Calculated properties

At the r²SCAN level, barium lead tin oxide (Ba₂PbSnO₆) (#225) (at 6 gigapascals) shows a lattice constant a of 8.318 Å, a density of 8.038 g/cm³, a mean distance to the nearest neighbour of 2.225 Å and a mean distance from the Pb site to its 6 nearest neighbours of 2.125 Å.

At the r²SCAN level, Ba₅V₂SbO₁₀ (#8) shows a largest spin moment on one atom of 1.690 μB.

At the GGA-PBEsol level, lead tin zirconium oxide (Pb₂SnZrO₆) (#123) shows a density of 8.614 g/cm³, a mean distance to the nearest neighbour of 2.211 Å, a lattice constant a of 4.124 Å, a lattice constant c of 8.163 Å and a mean distance from the Sn site to its 6 nearest neighbours of 2.046 Å.

According to PET-MAD-S 1.6 (machine-learned potential), Hf₄TiC₂N₃ (#160) (uniaxial [0001] strain of +1.5%, laterally clamped) has an energy relative to the unstrained cell of 3.219 meV/atom and a uniaxial stress, positive in tension of 5.931 GPa.

According to r²SCAN, magnesium cadmium zinc sulfide (MgCd₂ZnS₄) (#156) has an energy of formation of -1.03 eV/atom.

According to rSCAN, the Ti-Co compound TiCo (#221) (remark: not the ground state; doubtful) has a net moment of 0.44 μB/atom.

According to GGA-PBEsol, Ta3VC4 (Pm-3m) has a density of 12.62 g/cm³, a mean distance to the nearest neighbour of 2.193 Å, a lattice constant a of 4.387 Å and a mean distance from the Ta site to its 6 nearest neighbours of 2.193 Å.

According to GGA-PBEsol, cobalt platinum nickel silicide (Co₂PtNiSi₄) (#6) has an energy of formation of -0.67 eV/atom.

According to GGA-PBE, barium antimonide (BaSb₂) (#11) (uniaxial [010] strain of +3%, laterally clamped) has an energy relative to the unstrained cell of 6.188 meV/atom and a uniaxial stress, positive in tension of 1.736 GPa.

At the HSE06@PBE level, strontium hydride fluoride (#216) (under biaxial strain of +1.5% in the (001) plane, other dimensions fixed) shows a calculated band gap of 5.81 eV.

According to GGA-PBE, HgGaSeTe (#123) has a volume of 25.4 Å³/atom.

At the SevenNet-0 (machine-learned potential) level, Cd₃In₂SiO₈ (#8) shows a volume of 13.6 Å³/atom.

According to GGA-PBEsol, Ge₄SnSiN₈ (#160) (+0.5% isotropic strain within the (0001) plane) has a strain normal to the (0001) plane of -0.188 %.

At the rev-vdW-DF2 level, PbSe (Cmcm) (-1.2% uniaxial strain along [100]) (remark: without LO-TO splitting) shows a top optical phonon of 132 cm-1.

According to PET-MAD-S 1.6 (machine-learned potential), breithauptite (nickel antimonide) (+1% isotropic strain within the (0001) plane) (remark: without LO-TO splitting) has a top optical phonon of 263 cm-1.

At the GGA-PBEsol level, cadmium iron selenide (CdFeSe₂) (#8) (sheared by +4.5% between the [001] and [010] axes) (remark: doubtful) shows a density of states within about 0.4 eV of the Fermi level of 0.744 states/eV per atom.

At the DFT-LDA level, titanium niobium tantalum carbide (TiNb₂TaC₄) (#10) (remark: doubtful: it includes the strain energy of another functional's geometry) shows an energy of formation of -0.79 eV/atom.

At the r²SCAN level, the Pd-Ir compound PdIr (#166) (+2.4% isotropic strain within the (0001) plane) shows a volume of 15.0 Å³/atom.

According to GGA-PBE, copper(I) telluride (#15) has a density of 5.645 g/cm³, a mean distance to the nearest neighbour of 2.511 Å, a lattice constant a of 4.549 Å, a lattice constant b of 7.803 Å, a lattice constant c of 8.443 Å and a β of the conventional cell of 90.44 °. Measurements on Cu2Te (hexagonal, P6/mmm) find a density of 7.27 g/cm³.

At the DFT-LDA level, Cs₂SnBr₃I₃ (#42) (remark: doubtful: the gap is so narrow that the bands may be crossed or inverted) shows a calculated band gap of 0.12 eV. As measured, Cs2SnBr3I3 (cubic, Fm-3m) has a band gap of 1.43 eV.

At the GFN1-xTB (tight binding) level, zinc-blende SiGe (F-43m) shows a volume of 23.1 Å³/atom.

At the RPBE level, lanthanum scandium niobium oxide (LaScNb₂O₈) (#82) (remark: doubtful: it includes the strain energy of another functional's geometry) shows an energy of formation of -2.91 eV/atom.

According to PET-OMat-S (machine-learned potential), ruthenium niobium oxide (RuNbO₄) (#65) has a lowest optical phonon at the zone centre (negative if imaginary) of -87.37 cm⁻¹.

At the HSE level, a two-dimensional crystal of GeSSe (remark: doubtful: the step to a band edge, which was taken from another method's bands, may not hold here) shows a calculated smallest direct gap of 1.425 eV.

At the GGA-PBEsol level, PbS2O5 (P21/c) (+1% biaxial strain in the (001) plane) (remark: doubtful: the k-points may have missed a band edge, or a crossing of bands) shows a mean electron mass of 1.46 m_e.

At the GGA-PBEsol level, Mg2H2SnO5 (Imm2) shows an energy of formation of -1.84 eV/atom.

According to DFT-LDA, ordered Sb₂S₁.₅Te₁.₅ (#12) (+2% isotropic strain within the (001) plane) has a volume of 28.9 Å³/atom.

At the GGA-PBE level, MnFeCo3Ni3 (P-4m2) (+2% biaxial strain in the (001) plane) shows a strain normal to the (001) plane of -2.520 %.

At the MS2 level, Lu2YSc3O9 (P3m1) (-1.5% biaxial strain in the (0001) plane) (remark: doubtful: the cell isn't fully relaxed) shows a mean electron mass of 1.32 m_e.

At the GGA-PBE level, Sc3InAlN5 (R3m) (+1% uniaxial strain along [1-100]) shows a hole mass (harmonic mean over directions) of 0.631 m_e, an energy relative to the unstrained cell of 1.011 meV/atom and a uniaxial stress, positive in tension of 2.998 GPa.

According to GGA-PBE, a two-dimensional crystal of BiSbTe₃ has an ionization energy of 5.19 eV.

At the GGA-PBE level, barium strontium hafnium oxide (BaSrHf₂O₆) (#123) (+1.6% isotropic strain within the (001) plane) shows a mean electron mass of 0.50 m_e.